DFT results

[PET-OMat-S (machine-learned potential)] ordered Zr0.25Ti0.75O2 in Cmmm, -2.4% biaxial strain parallel to (010), zero out-of-plane strain: energy relative to the unstrained cell = 25.72 meV/atom, mean in-plane stress, positive in tension = -16.21 GPa
[PET-OMat-S (machine-learned potential)] thorium platinum germanide ThPt2Ge2 in P4/nmm, +2% biaxial strain parallel to (001), zero out-of-plane strain: energy relative to the unstrained cell = 13.41 meV/atom, mean in-plane stress, positive in tension = 5.244 GPa
[PET-OMat-S (machine-learned potential)] Ga2In2PAs3 in Pm, under biaxial strain of -2.4% in the (001) plane: energy relative to the unstrained cell = 10.83 meV/atom, mean in-plane stress, positive in tension = -2.849 GPa
[MACE-MPA-0+D3(BJ) (machine-learned potential)] mixed-valence perovskite AuCsCl3, uniaxial strain ε = +1.6% along [001]: energy relative to the unstrained cell = 0.940 meV/atom, uniaxial stress, positive in tension = 0.601 GPa
[PET-OMat-S+D3(BJ) (machine-learned potential)] BiSbSe3 in Pnma, ε = -3% along [010], all other strain components zero: energy relative to the unstrained cell = 5.526 meV/atom, uniaxial stress, positive in tension = -2.264 GPa
[MACE-MPA-0 (machine-learned potential)] SRO327 in I4/mmm, uniaxial strain ε = -2.4% along [001]: energy relative to the unstrained cell = 3.212 meV/atom, uniaxial stress, positive in tension = -3.204 GPa
[SevenNet-l3i5 (machine-learned potential)] yttrium scandium nitride YSc2N3 in P-3m1, under biaxial strain of +1% in the (0001) plane: energy relative to the unstrained cell = 2.953 meV/atom, mean in-plane stress, positive in tension = 3.726 GPa
[rev-vdW-DF2] InSe in I4/mcm, -3% uniaxial strain along [001], other dimensions held: energy relative to the unstrained cell = 5.875 meV/atom, uniaxial stress, positive in tension = -2.272 GPa
[PET-OMAD-S (machine-learned potential)] In5N2P2As in I-4m2, +1% biaxial strain in the (001) plane: energy relative to the unstrained cell = 1.306 meV/atom, mean in-plane stress, positive in tension = 0.983 GPa
[PET-MAD-S 1.6 (machine-learned potential)] In8Te4Se3S, sheet, +1.5% biaxial strain in its plane: energy relative to the unstrained cell = 3.146 meV/atom, mean in-plane stress, positive in tension = 0.871 N/m
[MACE-MPA-0 (machine-learned potential)] BaSrIrO4 in I4mm, +2.4% biaxial strain in the (001) plane: energy relative to the unstrained cell = 9.736 meV/atom, mean in-plane stress, positive in tension = 4.117 GPa
[PET-OMat-S (machine-learned potential)] intermetallic FeCoPtNi in Pmmm, uniaxial strain ε = +1.6% along [001]: energy relative to the unstrained cell = 1.969 meV/atom, uniaxial stress, positive in tension = 3.199 GPa